Computed values

According to HSE06+BSE, monoclinic MgB2SeS3 (Cm) (+0.75% (100) biaxial strain) has a RI at 589 nm (incl. excitons) of 2.465. According to HSE06+BSE, rhombohedral BeZnS2 (R3m) (+0.8% (0001) biaxial strain) has a RI at 589 nm (incl. excitons) of 2.516.